[DFT-LDA] SnPb₄SeTe₄ (space group I4/mmm) (remark: doubtful: it includes the strain energy of another functional's geometry): heat of formation = -0.4 eV per atom